DFT-r2SCAN predicts that an O atom (bonded to 1 In and 2 Ga; 3.97 Å from the defect) at interstitial H (charge -1; as H on metal; nearest metals Zn at 1.7 Å, In at 1.9 Å, Zn at 2.6 Å, Zn at 3.4 Å and Ga at 3.4 Å) in amorphous InGaZnO₄ (a-InGaZnO₄) (remark: such values missed their lab check; a learned potential made the glass; usually not the lowest form at this charge) has a C_Q(¹⁷O) of 5.74 MHz and a η (EFG) of 0.36. r²SCAN+rVV10 gives the band of the rock of NH2 bonded to Hf and N (mixed with the twist of NH2 bonded to Hf and N; one mode per cell) at the reacting site after the step O-HfCl3* + N2H4 → O-HfCl2(NHNH2)* + HCl (earlier: HfCl4 binds at O-H and loses Cl as HCl) on α-cristobalite SiO2(101) with 4.9 single silanols per nm² (1.6 nm² cell) (remark: not checked against measurements; the product may have lower forms) an integrated IR absorption intensity per cell, polarised along the surface normal of 5.2 km/mol. transition-state theory on optB88-vdW//r²SCAN+rVV10 predicts that the reaction Ru(tmm)(CO)3 → C7H5O3Ru* + H* (by C-H scission; Ru(tmm)(CO)3 = tricarbonyl(trimethylenemethane)ruthenium) at a full inhibitor layer of acetic acid (bound by AcOH → C2H3O2* + ½ H2; 7.6 per nm²) on bare Ru(0001) surface (1.57 nm² periodic slab, gas held at 10 Pa) (remark: not checked against measurements; from a constrained structure, not a true saddle; the inhibitors move aside, over an unknown barrier; with estimated vibrations) has a decadic logarithm of the rate coefficient in s⁻¹ for reaction out of the adsorbed state at 250 °C of -41.0. r²SCAN+rVV10 predicts that an inhibitor layer of butyltrihydroxysilane (bound by Si(nBu)(OH)3 → SiC4H11O3* + ½ H2) on bare Mo(110) (1.54 nm² cell) (remark: this method missed its lab check on layers' densities and losses) has a reaction energy per added molecule from 3.9 to 4.6 per nm² of -2.61 eV. DFT-HSE06 predicts that interstitial Zn in diamond cubic Si (Fd-3m) (charge +1, spin 1/2, about Td symmetry, nucleus: Si with 4 Si at 2.36 to 2.42 Å and 1 Zn at 2.47 Å, 2.47 Å from the atom with the most spin, mean of 4 alike) (remark: probably depends on the cell's size; the isotropic part lacks core polarization) has an isotropic HFCC of ²⁹Si of -52.4 MHz and an axial spin-dipolar term b of the ²⁹Si A-tensor (A∥ = a_iso + 2b) of 1.03 MHz. HSE06 ΔSCF on r²SCAN geometries predicts that W in an interstitial position (Wᵢ) in monoclinic hafnia (charge +2, atom: W with 7 O at 2.05 to 2.32 Å and 3 Hf at 2.55 to 2.83 Å, part of the defect) (remark: such values missed their lab check, which had only other elements) has a W 4f core-level binding energy shift relative to substitutional W on the Hf site in charge state +2 of -4.87 eV. r²SCAN+rVV10 gives Sb on Te's site in trigonal Te (P3121) a QTAIM charge of the Sb atom with the defect in the -1 charge state of 0.33 e. r²SCAN+rVV10 predicts that a free-standing (001) film of 6 cation layers cut from θ (C2/m) Al2O3 (indexed on a 11.8 × 2.9 × 5.6 Å cell, 2×1 cell, with 2 × (O replaced by 2 F) on each face per 34 Å² cell) (remark: not checked against measurements; the k-mesh can miss a band edge) has a mean electron affinity χ of the two faces, referenced to the bulk conduction band minimum of 4.59 eV.